First-principles data

Al on the Hf sublattice paired with a missing O atom at the 180° ferroelectric domain wall on (010) in polar orthorhombic (Pca2₁) Hf₀.₅Zr₀.₅O₂ (with the tetragonal pattern reversed and the polar layers in register, which is locally Pbca, cations ordered in planes that alternate along c, charge +1, defect at (0, 0, 0) and (0.25, -0.25, -0.25) of the non-polar parent's cell, 3-fold O site, one defect per 53 Å² of wall) was studied in r2SCAN+rVV10, where its shortest bond of Al (at its best place at the wall) equals 1.91 Å, its Bader charge of Al (at its best place at the wall) equals 2.59 e, its shortest bond of Al (in its preferred domain) equals 1.91 Å and its Bader charge of Al (in its preferred domain) equals 2.59 e.
Within harmonic transition-state theory on optB88-vdW//rev-vdW-DF2, the MoSi₂(110) surface step MoOCl₃(a) → MoCl₃(a) + O(a) (tetragonal phase, Mo/Si-terminated) (remark: the same calculation in rev-vdW-DF2 missed its lab check on barriers; no saddle, as the path falls straight to the products) is found to have a log10 of the forward rate constant in s⁻¹ (200 °C) of 5.5, a log10 of the forward rate constant in s⁻¹ (300 °C) of 6.7, a log10 of the forward rate constant in s⁻¹ (400 °C) of 7.6, a log10 of the backward rate constant in s⁻¹ (300 °C, per site at unit coverages) of 8.5 and a log10 of the reaction probability per collision from the gas (300 °C) of 0.0.
The H interstitial in m-ZrO₂ (charge 0, spin 1/2, about C1 symmetry, nucleus: O with 4 Zr at 2.15 to 2.29 Å, 2.15 Å from the atom with the most spin) was studied in r2SCAN on HSE06 geometries (remark: this charge is never the stable one; in a test radical the isotropic part was over 25% off the all-electron value), where its isotropic ¹⁷O hyperfine coupling a equals -3.70 MHz and its axial ¹⁷O hyperfine coupling b (A∥ = a + 2b) equals -6.11 MHz.
Within PBEsol on HSE06 geometries, the H interstitial in zircon-type HfSiO₄ (charge 0, spin 1/2, about C2 symmetry, nucleus: Hf with 8 O at 2.11 to 2.26 Å, 3.23 Å from the atom with the most spin, mean of 2 alike) (remark: this charge is never the stable one; the isotropic part lacks core polarization) is found to have an isotropic ¹⁷⁷Hf hyperfine coupling a of -2.64 MHz and an axial ¹⁷⁷Hf hyperfine coupling b (A∥ = a + 2b) of 0.26 MHz.
the aqueous equilibrium [BF(OH)2] + H2O ⇌ [BF(OH)3]⁻ + H⁺ was studied in LC-ωPBE-D3(BJ)/SMD//B3LYP-D4 with no outer waters and a literature proton hydration energy (remark: the same calculation in ωB97M-V/SMD missed its lab check; the method's mean absolute error on like measurements is 4.1 log units), where its pKa at 25 °C equals 6.9.
polar orthorhombic (Pca21) ZrO2 with Bi on 6.25% of the cation sites and compensating vacancies on 1.56% of the O sites (stress-free, one quasi-random Zr30Bi2O63 cell) was studied in DFT (PBEsol) (remark: not checked against measurements), where its calculated band gap (counting any defect levels) equals 2.53 eV.
The reaction Si-H* + RuO4 → Si-(RuO4·H)* on 4H-SiC(0001) surface with each outermost Si atom capped by a single H (slab cell with a surface area of 0.98 nm²) was studied in r2SCAN+rVV10 (remark: on the hexagonally stacked one of this polytype's two terraces), where its Bader charge of the reacting Si atom at the transition state equals 2.75 e and its Bader charge of the reacting H atom at the transition state equals -0.33 e.
Within B2GP-PLYP-D3(BJ)//ωB97X-D3(BJ), the gas-phase ion-pair formation e⁻ + AlCl2(dmp) → AlCl(dmp)⁺ + Cl⁻ + e⁻ (dmp: 3-dimethylaminopropyl) (remark: not checked against measurements) is found to have a thermochemical threshold energy at 0 K of 7.09 eV.
The etch step PF3(g) → F (on 1 Ga) + PF2 (on 1 Ga and 1 N) (PF3 breaking its P-F bond) on GaN(101̄0) (clean surface) (0.99 nm² slab model) was studied in rev-vdW-DF2//r2SCAN+rVV10 (remark: not checked against measurements; the path starts from an adduct; the saddle covers only a later part of the step; the saddle covers only part of the step), where its reverse barrier equals 1.30 eV.
the vapor-phase ligand metathesis of RhCl₃ with BH₃ giving RhHCl₂ and BH₂Cl was studied in transition-state theory with Eckart tunneling on r2SCAN-D4//ωB97X-D3(BJ) (remark: not checked against measurements; in ωB97M-V at 300 °C it's limited by collisions, so only an upper bound; a ground state's spin is unsure; part of the path wasn't followed, so the barrier may be higher; needs a change of spin, so may be far slower; overstated, as the saddle lies below the reactants), where its log10 of the rate constant in cm³ molecule⁻¹ s⁻¹ (100 °C, singlet path, high-pressure limit) equals -9.2, its log10 of the rate constant in cm³ molecule⁻¹ s⁻¹ (200 °C, singlet path, high-pressure limit) equals -9.2, its log10 of the rate constant in cm³ molecule⁻¹ s⁻¹ (300 °C, singlet path, high-pressure limit) equals -9.1 and its log10 of the rate constant in cm³ molecule⁻¹ s⁻¹ (400 °C, singlet path, high-pressure limit) equals -9.1.
the inelastic electron–SF₅Br collision yielding the anion F⁻ and a SF₄Br⁺ cation made of loosely bound fragments in the gas phase was studied in r2SCAN-D4//ωB97X-D3(BJ) (remark: not checked against measurements), where its thermochemical threshold energy at 0 K equals 9.87 eV.
A surface Ti atom (bonded to 5 O, and to Br of the adsorbate; 0.5 Å below the adsorbate-free surface's top heavy atom) beside reacted HBr (split into Br (on Ti) and H (on O)) on bare anatase TiO2(101) (coverage 0.86 per nm²) was studied in r2SCAN+rVV10 (remark: other products may be lower), where its shortest bond length Ti-O equals 1.81 Å, its longest bond length Ti-O equals 2.11 Å and its bond length Ti-Br (to the adsorbate) equals 2.48 Å.